compound, symmetry, method, remark, heat of formation [eV per atom]
Sr₂HfTiO₆, P4/mmm, revPBE, doubtful: it includes the strain energy of another functional's geometry, -3.21
TiMoCo2Si2, Pmc21, DFT-PBE, -, -0.64